1. interstitial H near the interface of Si₀.₅Ge₀.₅ strained to Si(001), 8.1 Å from interface 1 on the Si₀.₅Ge₀.₅ side, q = +1: bonded to 1 Ge and 1 Si, q = -1: bonded to 1 Si: HSE06 (remark: one site in one model; one charge is only metastable; this method missed its lab check) position of the vertical 0 → -1 level above the top of the valence band of Si₀.₅Ge₀.₅ 0.09 eV, E_rel (q: 0 → -1, after the vertical transition) 0.14 eV, mass-weighted displacement ΔQ between charge states 0 and -1 2.1 amu^½ Å
2. Ge-centred dangling bond with Si₂Ge back-bonds near the SiO₂/Si₀.₅Ge₀.₅(001) interface with Si₀.₅Ge₀.₅ at its own relaxed lattice constant, 0.5 Å from interface 2 on the Si₀.₅Ge₀.₅ side: HSE06 (remark: one site in one model; one charge is only metastable; this method failed its lab check on Si and SiC) position of the vertical +1 → 0 level above the top of the valence band of Si₀.₅Ge₀.₅ 0.30 eV, E_rel (q: +1 → 0, after the vertical transition) 0.78 eV, mass-weighted displacement ΔQ between charge states +1 and 0 4.8 amu^½ Å